Computed values

compound, system, method, remark, mean phonon-defect scattering rate (2 THz) [ns⁻¹], mean phonon-defect scattering rate (3 THz) [ns⁻¹], mean phonon-defect scattering rate (4 THz) [ns⁻¹], mean phonon-defect scattering rate (6 THz) [ns⁻¹], mean phonon-defect scattering rate (8 THz) [ns⁻¹], mean phonon-defect scattering rate (12 THz) [ns⁻¹]
zinc-blende silicon carbide, "lithium at an interstitial site, charge +1, no free-carrier scattering, 1e20 defects/cm³", PBEsol (partly with r2SCAN force constants) + T-matrix and Boltzmann transport, the same calculation in r2SCAN missed its lab check on dopants that give free carriers; the defect's scattering is probably a little low, 0.048, 0.27, 0.93, 5.0, 27, 55